## hydrolytic cleavage of the silicon–oxygen bond of the SiO2 model compound Si(OH)2F-OSi(OH)3 by H2O in an aqueous medium, +2 explicit H2O, pure H2O, associative
ωB97M-V/SMD//B3LYP-D4 results
remark: this method missed its lab check; the change with temperature is unreliable
Gibbs energy barrier at 80 °C (largest rise from the reactants or any minimum reached first): 70.7 kJ/mol
log10 of the Eyring rate per bond in s⁻¹ (80 °C, in pure water): 2.4
Gibbs energy barrier at 160 °C (largest rise from the reactants or any minimum reached first): 87.8 kJ/mol
log10 of the Eyring rate per bond in s⁻¹ (160 °C, in pure water): 2.4

## a shorted capacitor of polar (Pca21) HfO2 (001) between W(110) electrodes, 8 cation planes thick, bcc W strained to fit the film, abrupt single-domain model, polarization counted from cubic fluorite, with 1/2 O removed for each outermost cation at its top interface, polarized toward the top interface
r2SCAN+rVV10 results
remark: not checked against measurements
shift of the top interface's electron barrier from the stoichiometric interface's: -0.87 eV

## gas-phase reaction Y(Me-amd)3 + H2O → Y(OH)(Me-amd)2 + HMe-amd, Me-amd: N,N'-dimethylacetamidinato
ωB97M-V//PBE0-D3(BJ) results
remark: not checked against measurements; the saddle lies below the separated products; the reactants first form a complex; the barrier from the reactants' complex may be much higher
Gibbs energy of activation at 298 K and 1 bar (one step, from separated reactants): -12 kJ/mol
Gibbs energy of activation at 500 K and 1 bar (one step, from separated reactants): 20 kJ/mol
Gibbs energy of activation at 700 K and 1 bar (one step, from separated reactants): 51 kJ/mol

## gas-phase dissociative electron attachment e⁻ + ScEt2(OH) → ScEt2 + OH⁻
CCSD(T)//ωB97X-D3(BJ) results
remark: not checked against measurements
thermochemical threshold energy at 0 K: 4.09 eV

## the reaction COOH* → CO* + OH* on Al-terminated NiAl(100)
rev-vdW-DF2 results
C-O distance in the transition state (breaking bond): 1.81 Å
magnitude of the transition state's imaginary frequency (rigid slab): 161 cm-1
net Bader charge on the adsorbate in the transition state: -1.64 e
zero-point correction to the forward barrier: -0.10 eV

## aqueous-phase rupture of the Si–O linkage by H2O in tin silicate modeled as the cluster SiF3-OSn(OH)3, +3 explicit H2O, pure H2O, associative
ωB97M-V/C-PCM//B3LYP-D4 results
remark: this method missed its lab check; the change with temperature is unreliable; the metal has fewer neighbors than in many solids, so may react far more easily than its film; the metal may hold too few waters; forms with a further bridge, which can be much lower, were left out
log10 of the Eyring rate per bond in s⁻¹ (80 °C, in pure water): 5.5
log10 of the Eyring rate per bond in s⁻¹ (160 °C, in pure water): 6.5

## monoclinic HfO2 in P21/c, N on O's site next to N on O's site, on the O site with 4 Hf neighbours at a mean 2.20 Å and the O site with 4 Hf neighbours at a mean 2.20 Å, net spin 0 μB at charge 0 and 1 μB at charge -1, in a metastable form at charge 0
HISS results
remark: one charge is never the lowest (negative U); this method missed its lab check
transition level above valence band (0/-1): 3.35 eV
transition level below conduction band (0/-1): 3.22 eV

## polar orthorhombic (Pca21) HfO2 with Sn on 6.25% of the cation sites, (001) film at 0% biaxial strain, one quasi-random Hf30Sn2O64 cell, single domain, axis 1 the long one and 3 along the polarization as counted from fluorite
GGA-PBEsol results
remark: not checked against measurements
piezoelectric constant d33,f of a clamped film (along its normal): -4.03 pm/V